Simulation summary

When palladium incorporated on the indium sublattice (next to 1 Cl and 5 I) in orthorhombic ClI3In4 in Cmmm, orthorhombic (sublattice concentration 1/16) is calculated with HSE06, the total spin moment per cell is 1 μB and the largest local spin magnetic moment μ_spin is 0.658 μB.

When the (1 1 0) surface of tetragonal NbIr8 intermetallic in I4/mmm, tetragonal (11.6 Å thick layer) is calculated with PBEsol, the WF is 5.37 eV.

When the (1 1 0) surface of monoclinic Gd2Ge2O7 in C2/m, monoclinic (16.6 Å thick layer) is calculated with HSE06, the largest local spin magnetic moment μ_spin is 6.844 μB.

We ran HSE06 on neutral arsenic on the antimony site in tetragonal AsIn4PSb2 in I-42m, tetragonal (supercell size: 32 atoms) and found that its computed energy of the lowest unoccupied state relative to the highest occupied state is 0.165 eV.

We ran HSE06 on monoclinic CoCu3Sn6 intermetallic in P21/c, monoclinic and found that its electronic density of states near the Fermi level (within about 0.4 eV) is 0.358 states/eV per atom.

We ran r2SCAN on the (1 1 0) surface of tetragonal Mg2Rh3In intermetallic in P4/mmm, tetragonal (4.4 Å thick layer) and found that its WF is 4.16 eV.

When the (110) surface of Sc4PtIn3 in P4/mmm (4.6 Å film) is calculated with AM05, the WF is 3.07 eV.

We ran PBEsol on the (11-20) surface of trigonal Pd2NiSb6 (palladium nickel antimonide) in P-31m, trigonal (13.2 Å thick layer) and found that its WF is 4.61 eV.

We ran r2SCAN on the (0 1 0) surface of monoclinic As2Ga5PSb2 in Cm, monoclinic (4.1 Å thick layer) and found that its surface energy per unit area is 0.51 J/m^2.

We ran r²SCAN+rVV10 on a neutral H interstitial in Ag3Zn4Al4 in P-1 (33-atom cell) and found that its electronic density of states near the Fermi level (within about 0.4 eV) is 0.275 states/eV per atom.

We ran PET-OMat-S (machine-learned potential) on copper incorporated on the cobalt sublattice (site 2 of 2) in tetragonal Co3NiAl4 intermetallic in P4/mmm, tetragonal (sublattice concentration 1/12) and found that its substitutional energy is 0.86 eV.

When Cu substituting for Ir (site 3 of 3) in WIr2Co in Amm2 (1 in 16) is calculated with PBEsol, the cell parameter a is 4.264 Å, the b is 5.396 Å, the cell length c is 9.272 Å, the ⟨d_NN⟩ (dopant site, 12-fold coordination) is 2.652 Å and the per-atom volume change ΔV/V_0 is -0.642 %.

We ran HISS on triclinic SScSe in P-1, triclinic (remark: doubtful) and found that its average electron effective mass is 0.62 m₀.

We ran WC on Co2Ni3Al5 in C2/m and found that its computed bandgap energy is 0.00 eV.

We ran r2SCAN on lead incorporated on the titanium sublattice in orthorhombic perovskite CaO3Ti (sublattice concentration 1/8) and found that its cell parameter a is 5.530 Å, its b is 7.686 Å, its cell length c is 5.407 Å, its ⟨d_NN⟩ (dopant site, 6-fold coordination) is 2.122 Å and its per-atom volume change ΔV/V_0 is 3.135 %.

When P substituting for S (site 2 of 2) in CsScS2 in R3m (1 in 14) is calculated with HSE06, the substitutional energy is 3.28 eV.